crystal  space group  functional  remark  energy of mixing from Cs4H3Br and Cs4F3Br in the Pmmm structure [meV/atom]
Cs₄H₂FBr  #47  LDA  doubtful: the cell and its end members may not have kept one structure  -12.99
Cs₄HF₂Br  #47  HSE06  doubtful: the cell and its end members may not have kept one structure  17.81